{"compound": "RbLiPbS2", "space_group": "C2/m", "method": "r2SCAN+rVV10", "nearest-neighbour Li–S distance [Å]": 2.43, "nearest-neighbour Pb–S distance [Å]": 2.62, "nearest-neighbour Rb–S distance [Å]": 3.26}
{"compound": "HfO2", "space_group": "P42/nmc", "method": "DFT (r2SCAN)", "nearest-neighbour Hf–O distance [Å]": 2.06}
{"compound": "Ca2CuFeO3Se", "space_group": "P4/nmm", "method": "DFT (r2SCAN)", "nearest-neighbour Fe–O distance [Å]": 1.88, "nearest-neighbour Ca–O distance [Å]": 2.22, "nearest-neighbour Cu–Se distance [Å]": 2.49}
{"compound": "Sr3Al3NbSi2O14", "space_group": "P321", "method": "DFT (r2SCAN)", "nearest-neighbour Si–O distance [Å]": 1.60, "nearest-neighbour Al–O distance [Å]": 1.76, "nearest-neighbour Nb–O distance [Å]": 1.98, "nearest-neighbour Sr–O distance [Å]": 2.51}
{"compound": "Ca6RhPt", "space_group": "Amm2", "method": "r2SCAN+rVV10", "nearest-neighbour Ca–Rh distance [Å]": 2.87, "nearest-neighbour Ca–Pt distance [Å]": 2.90}
{"compound": "PbZrO3", "space_group": "Amm2", "method": "DFT (r2SCAN)", "nearest-neighbour Zr–O distance [Å]": 2.02, "nearest-neighbour Pb–O distance [Å]": 2.34}
{"compound": "NiAu2Bi4", "space_group": "R-3m", "method": "r2SCAN+rVV10", "nearest-neighbour Ni–Bi distance [Å]": 2.71, "nearest-neighbour Ni–Au distance [Å]": 2.85, "nearest-neighbour Au–Bi distance [Å]": 2.89}
{"compound": "DyTmGeI2", "space_group": "R3m", "method": "r2SCAN+rVV10", "nearest-neighbour Tm–Ge distance [Å]": 2.84, "nearest-neighbour Dy–Ge distance [Å]": 2.87, "nearest-neighbour Tm–I distance [Å]": 3.11, "nearest-neighbour Dy–I distance [Å]": 3.14}
{"compound": "Sr2ZnN2", "space_group": "I4/mmm", "method": "DFT (r2SCAN)", "nearest-neighbour Zn–N distance [Å]": 1.82, "nearest-neighbour Sr–N distance [Å]": 2.54}
{"compound": "TaWTe4", "space_group": "Cm", "method": "r2SCAN+rVV10", "nearest-neighbour W–Te distance [Å]": 2.73, "nearest-neighbour Ta–Te distance [Å]": 2.75}
{"compound": "CoVSe4", "space_group": "Cm", "method": "r2SCAN+rVV10", "nearest-neighbour V–Se distance [Å]": 2.31, "nearest-neighbour Co–Se distance [Å]": 2.36}
{"compound": "BaScP", "space_group": "P4/nmm", "method": "r2SCAN+rVV10", "nearest-neighbour Sc–P distance [Å]": 2.68, "nearest-neighbour Ba–P distance [Å]": 3.39}
{"compound": "Ba3In2F12", "space_group": "P4/mbm", "method": "DFT (r2SCAN)", "nearest-neighbour In–F distance [Å]": 2.11, "nearest-neighbour Ba–F distance [Å]": 2.66}
{"compound": "pyrite-type MnTe2", "method": "r2SCAN+rVV10", "Te–Te nearest-neighbor distance [Å]": 2.78, "nearest-neighbour Mn–Te distance [Å]": 2.88}
{"compound": "Sr2NiScPO3", "space_group": "P4/nmm", "method": "DFT (r2SCAN)", "nearest-neighbour Sc–O distance [Å]": 1.98, "nearest-neighbour Ni–P distance [Å]": 2.26, "nearest-neighbour Sr–O distance [Å]": 2.41}
{"compound": "FeNb2Se6", "space_group": "C2/m", "method": "r2SCAN+rVV10", "nearest-neighbour Fe–Se distance [Å]": 2.37, "nearest-neighbour Nb–Se distance [Å]": 2.61}
{"compound": "Zr3Te2", "space_group": "I4/mmm", "method": "r2SCAN+rVV10", "nearest-neighbour Zr–Te distance [Å]": 2.93}
{"compound": "Nb2VO6", "space_group": "P42/mnm", "method": "r2SCAN+U", "nearest-neighbour Nb–O distance [Å]": 1.98, "nearest-neighbour V–O distance [Å]": 2.10}
{"compound": "Hf2Se3S", "space_group": "P-3m1", "method": "r2SCAN+rVV10", "nearest-neighbour Hf–S distance [Å]": 2.55, "nearest-neighbour Hf–Se distance [Å]": 2.66}
{"compound": "Bi4InS7", "space_group": "Cm", "method": "r2SCAN+rVV10", "nearest-neighbour In–S distance [Å]": 2.61, "nearest-neighbour Bi–S distance [Å]": 2.68}
{"compound": "SrMg2I6", "space_group": "C2/m", "method": "r2SCAN+rVV10", "nearest-neighbour Mg–I distance [Å]": 2.91, "nearest-neighbour Sr–I distance [Å]": 3.23}
{"compound": "pyrite CoS2", "method": "DFT (r2SCAN)", "S–S nearest-neighbor distance [Å]": 2.10, "nearest-neighbour Co–S distance [Å]": 2.32}
{"compound": "C16H6Cu2N16", "space_group": "P21/c", "method": "r2SCAN+rVV10", "nearest-neighbour C–H distance [Å]": 1.08, "nearest-neighbour C–N distance [Å]": 1.17, "nearest-neighbour Cu–N distance [Å]": 1.95}
{"compound": "LaPS", "space_group": "Pnma", "method": "DFT (r2SCAN)", "P–P nearest-neighbor distance [Å]": 2.23, "nearest-neighbour La–S distance [Å]": 2.89}
{"compound": "NbRuRhCu", "space_group": "Pmmm", "method": "DFT (r2SCAN)", "nearest-neighbour Nb–Ru distance [Å]": 2.65, "nearest-neighbour Rh–Cu distance [Å]": 2.65}
{"compound": "Cu2NiMn3O8", "space_group": "R-3m", "method": "DFT (r2SCAN)", "nearest-neighbour Mn–O distance [Å]": 1.91, "nearest-neighbour Cu–O distance [Å]": 1.98, "nearest-neighbour Ni–O distance [Å]": 2.03}
{"compound": "CaW2O6", "space_group": "Pmn21", "method": "DFT (r2SCAN)", "nearest-neighbour W–O distance [Å]": 1.93, "nearest-neighbour Ca–O distance [Å]": 2.48}
{"compound": "AgBi2O3F", "space_group": "P21/m", "method": "r2SCAN+rVV10", "nearest-neighbour Ag–O distance [Å]": 2.13, "nearest-neighbour Bi–O distance [Å]": 2.13, "nearest-neighbour Bi–F distance [Å]": 2.45}
{"compound": "ordered Sc0.5Al0.5N", "space_group": "Pmc21", "method": "DFT (r2SCAN)", "nearest-neighbour Al–N distance [Å]": 1.87, "nearest-neighbour Sc–N distance [Å]": 2.05}
{"compound": "epsilon-Fe2N", "method": "DFT (r2SCAN)", "nearest-neighbour Fe–N distance [Å]": 1.97}
{"compound": "SnGe3Te4", "space_group": "Pmmm", "method": "r2SCAN+rVV10", "nearest-neighbour Ge–Te distance [Å]": 2.95, "nearest-neighbour Sn–Te distance [Å]": 3.02}
{"compound": "La15GdO24", "space_group": "C2", "method": "DFT (r2SCAN)", "nearest-neighbour Gd–O distance [Å]": 2.32, "nearest-neighbour La–O distance [Å]": 2.40}